Crystal & Symmetry & Case & Method & Result \\
\hline
tetragonal BaAg$_{4}$Sb$_{2}$ & P4$_{2}$/mnm, no. 136 & (001) surface plane, 11.2 Å thick & DFT-PBEsol & average DOS within approximately ±0.2 eV of the Fermi level 0.255 states/eV per atom \\
PtCuAl4 & C2/m & (100) surface, 6.7 Å film & HSEsol & average DOS within approximately ±0.2 eV of the Fermi level 0.454 states/eV per atom \\
Fe3As & P63/mmc & (0001) surface, 10.5 Å film & DFT (LDA) & average DOS within approximately ±0.2 eV of the Fermi level 1.060 states/eV per atom; near-E$_{F}$ spin polarization -26.16 %; largest local spin magnetic moment μ$_{spin}$ 2.433 Bohr magnetons \\
monoclinic Sc$_{6}$As$_{2}$S & C2/m, no. 12 & (110) surface plane, 3.5 Å thick & DFT (LDA) & average DOS within approximately ±0.2 eV of the Fermi level 1.603 states/eV per atom \\